First-principles data

harmonic transition-state theory on r²SCAN+rVV10//rev-vdW-DF2 gives scission of surface-bound CCHCH2CCCHC into surface-bound CHCCCH2CHC and a carbon adatom on Ir(111) (remark: the same calculation in rev-vdW-DF2 missed its lab check on barriers) a log10 kf(200 °C) in s⁻¹ of -2.3, a log10 kf(300 °C) in s⁻¹ of 0.4, a log10 kf(400 °C) in s⁻¹ of 2.4 and a log10 of the reverse reaction rate per site in s⁻¹ at unit coverages and 300 °C of 0.0.
harmonic transition-state theory on optB88-vdW//rev-vdW-DF2 predicts that the reaction Ru(tmm)(CO)3* → Ru(CH2C(CH)CH2)(CO)3* + H* on Ru(0001) precovered with 5.0 O per nm² (1.59 nm² cell, tmm: trimethylenemethane) (remark: the same calculation in rev-vdW-DF2 missed its lab check on clean surfaces' barriers; may be too fast, as any rise to the separated fragments isn't counted) has a log10 kf(200 °C) in s⁻¹ of 10.2, a log10 kf(300 °C) in s⁻¹ of 10.7, a log10 kf(400 °C) in s⁻¹ of 11.1 and a decadic logarithm of the reactive sticking coefficient at 300 °C in the absence of blocking by the layer of 0.0.